DFT results

compound; symmetry; functional; E_f [eV per atom]
AgRhSe2; C2/m; DFT (r2SCAN); -0.35
C12H14N2O6P2Zn; P-1, triclinic; r²SCAN+rVV10; -0.58
Ba2SrSi2; P4/mbm; DFT (r2SCAN); -0.42
Na2LiGdBr6; R3, rhombohedral; r²SCAN+rVV10; -1.89